Simulation summary

- orthorhombic Ca₂RuO₄ [Pbca]: r2SCAN magnetic moment per atom 0.00 Bohr magnetons per atom
- tetragonal VNF [P4/mmm]: r2SCAN magnetic moment per atom 0.28 Bohr magnetons per atom